crystal  symmetry  theory  calculated band gap [eV]
Mo2WVSe5Te3  #6  LDA  0.00